First-principles data

When the (11-20) surface of PdAs2O6 (P-31m) (7.3 Å film) is calculated with PET-OMat-S (machine-learned potential), the surface energy is 0.85 J/m².
We ran BEEF-vdW on MgAu6Zn5(001) surface (Immm) (film 6.6 angstroms in thickness) (remark: doubtful: it includes the strain energy of another functional's geometry) and found that its surface energy is 0.68 J/m².
When the (010) surface of GaAl2Sb3 (Cc) (6.5 Å film) is calculated with HSE06 hybrid DFT, the surface energy is 0.60 J/m².
We ran r²SCAN+SOC on the (100) surface of Y5PtS4 (I4/mmm) (5.9 Å film) (remark: doubtful: it includes the strain energy of another functional's geometry) and found that its surface energy is 1.22 J/m².
We ran GGA-PBEsol on TaW2Mo8(110) surface (C2/m) (film 8.3 angstroms in thickness) and found that its surface energy is 3.54 J/m².
We ran PBEsol+D3 on CsPo(11-20) surface (P63/mmc) (film 9.3 angstroms in thickness) and found that its surface energy is 0.32 J/m².
We ran MS-B86bl on the (010) surface of TiCoAs (Pnma) (7.3 Å film) (remark: doubtful: it includes the strain energy of another functional's geometry) and found that its surface energy is 2.23 J/m².
When IrSn2(311) surface (Fm-3m) (film 9.6 angstroms in thickness) is calculated with HSEsol (remark: doubtful: it includes the strain energy of another functional's geometry), the surface energy is 1.45 J/m².
When Ti3MoRu2(110) surface (P4/mmm) (film 8.7 angstroms in thickness) is calculated with r2SCAN meta-GGA, the surface energy is 2.67 J/m².
We ran vdW-DF-cx on the (110) surface of CaLa2Ni2 (Cmmm) (12.1 Å film) (remark: doubtful: it includes the strain energy of another functional's geometry) and found that its surface energy is 1.04 J/m².
When Ni5Si2(010) surface (Cccm) (film 11.0 angstroms in thickness) is calculated with GGA-PBEsol, the surface energy is 2.44 J/m².
We ran r2SCAN meta-GGA on Y3PSb2(100) surface (I4/mmm) (film 6.3 angstroms in thickness) and found that its surface energy is 1.26 J/m².
We ran r²SCAN+D3(BJ)-ATM on Y5InSe4(100) surface (I4/m) (film 9.2 angstroms in thickness) and found that its surface energy is 1.00 J/m².
We ran mBEEF on Sc6Ir5Pt(010) surface (Cmmm) (film 19.9 angstroms in thickness) (remark: doubtful: it includes the strain energy of another functional's geometry) and found that its surface energy is 2.07 J/m².
When Mg2HfZn3(110) surface (P4/mmm) (film 8.9 angstroms in thickness) is calculated with r2SCAN meta-GGA, the surface energy is 1.15 J/m².
We ran SOGGA on Ba2Sr2Ca3(010) surface (P-1) (film 17.0 angstroms in thickness) (remark: doubtful: it includes the strain energy of another functional's geometry) and found that its surface energy is 0.48 J/m².